Calculated properties

K₂TaNbO₆ (No. 107); MN15 (remark: doubtful: it includes the strain energy of another functional's geometry); enthalpy of mixing ΔH_mix from the P4mm end members KNbO₃ and KTaO₃ 1.990 meV per atom